compound  space group  case  theory  remark  result
Ag6InAl  R-3  (11-20) surface, 7.6 Å film  MACE-MPA-0 (machine-learned potential)  -  surface formation energy 0.66 J/m²
Fe3Co2PtNi6  Pmm2, orthorhombic  neutral Ni-on-Fe antisite (Ni(Fe)) (next to 2 Co and 10 Ni), 48-atom cell, from the pure elements  r2SCAN  -  energy of formation 0.75 eV
Hf4PdCu  P4/mmm  neutral Pd vacancy, 54-atom cell, from the pure elements  r2SCAN  -  energy of formation 2.25 eV
Au2CuSn3  Cmcm, orthorhombic  -  MS-B86bl  doubtful: it includes the strain energy of another functional's geometry  formation enthalpy -0.18 eV/atom
Y3ScAg2  P4/mmm, tetragonal  (101) face, 13.6 Å film  r2SCAN+SOC  -  work function φ 3.41 eV
IrZn8  -  (100)-oriented slab, about 8 Å thick ({110} on the underlying cubic axes), with Ag for the outermost Zn  optPBE-vdW  -  DOS near EF (about ±0.2 eV) 0.340 states/eV per atom
SrSnS2  P2_1/m, monoclinic  (010) face, 8.3 Å film  MACE-MPA-0 (machine-learned potential)  -  surface formation energy 0.40 J/m²
ordered HgS0.4Te0.6  I-4m2, tetragonal  -  PBEsol  -  theoretical band gap 0.00 eV